Simulation summary

Compound	Symmetry	Functional	Result	experiment
HfN	P63/mmc, #194	PBEsol	density of states within about 0.2 eV of the Fermi level 0.254 states/eV per atom; shear modulus (Hill average) 174.9 GPa; Young's modulus (Hill average) 436.0 GPa; elastic constant C11 556.1 GPa; elastic constant C12 155.9 GPa; elastic constant C13 142.3 GPa	HfN (Fm-3m): shear modulus = 141 GPa (isotropic average); HfN (fcc, Fm-3m): Young's modulus = 530 GPa
ScTaH2	Pmmm, #47	LDA	density of states within about 0.2 eV of the Fermi level 0.412 states/eV per atom	-